Computed values

compound, symmetry, system, functional, remark, result
CrSi2, Fddd, (001) in-plane biaxial strain of +2%, GAM, -, "energy relative to the unstrained cell 14.23 meV/atom; mean in-plane stress, positive in tension 10.83 GPa"
ordered NbAs0.125P0.875, Cmm2, "+1.6% biaxial strain parallel to (010), zero out-of-plane strain", MACE-MPA-0 (machine-learned potential), -, "energy relative to the unstrained cell 10.39 meV/atom; mean in-plane stress, positive in tension 6.238 GPa"
Au, Fm-3m, (111) in-plane biaxial strain of -1.5%, PBEsol, doubtful, energy relative to the unstrained cell 3.724 meV/atom
Ge3Si2C, P3m1, "+1% biaxial strain parallel to (10-10), zero out-of-plane strain", SevenNet-0 (machine-learned potential), -, "energy relative to the unstrained cell 2.117 meV/atom; mean in-plane stress, positive in tension 1.846 GPa"
K2NaLiSSe, Pmm2, (100) in-plane biaxial strain of +1%, r²SCAN, -, "energy relative to the unstrained cell 0.838 meV/atom; mean in-plane stress, positive in tension 0.516 GPa"
ZnCd3SSe2Te, Cm, +3% axial strain along [010] at fixed cross-section, PBEsol, -, "energy relative to the unstrained cell 5.787 meV/atom; uniaxial stress, positive in tension 2.245 GPa"
SrMg2Ti2O7, Imm2, -1% uniaxial strain parallel to [100], PBEsol, -, "energy relative to the unstrained cell 0.786 meV/atom; uniaxial stress, positive in tension -2.269 GPa"
In2Al3P4Sb, R3m, (11-20) in-plane biaxial strain of +1%, r2SCAN+D3(BJ), -, "energy relative to the unstrained cell 2.238 meV/atom; mean in-plane stress, positive in tension 1.492 GPa"
zinc-blende AlN, -, +1.5% uniaxial strain parallel to [001], PBEsol, -, "energy relative to the unstrained cell 1.313 meV/atom; uniaxial stress, positive in tension 2.786 GPa"
chalcopyrite CdSnP2, I-42d, +4.5% shear strain between [110] and [001], r²SCAN, -, energy relative to the unstrained cell 6.936 meV/atom; shear stress 1.933 GPa
In2Al2N3P, Cm, +1% uniaxial strain parallel to [001], PBEsol, -, "energy relative to the unstrained cell 0.722 meV/atom; uniaxial stress, positive in tension 1.547 GPa"
In3Al2P2As3, R3m, -0.5% biaxial strain in the (0001) plane, GFN1-xTB (tight binding), -, "energy relative to the unstrained cell 0.405 meV/atom; mean in-plane stress, positive in tension -0.527 GPa"
Al2NP, P3m1, "+1.6% biaxial strain in the (11-20) plane, other dimensions held", r²SCAN, -, "energy relative to the unstrained cell 6.925 meV/atom; mean in-plane stress, positive in tension 4.652 GPa"
SiC, P-6m2, +1% uniaxial strain along [11-20], rev-vdW-DF2, -, "energy relative to the unstrained cell 1.954 meV/atom; uniaxial stress, positive in tension 4.553 GPa"
wurtzite ZnSe, P63mc, -1.5% biaxial strain in the (10-10) plane, Stillinger-Weber (force field), -, "energy relative to the unstrained cell 3.407 meV/atom; mean in-plane stress, positive in tension -1.625 GPa"
β-cristobalite-type GeO2, I-42d, (001) in-plane biaxial strain of +2%, WC, -, "energy relative to the unstrained cell 0.869 meV/atom; mean in-plane stress, positive in tension 0.686 GPa"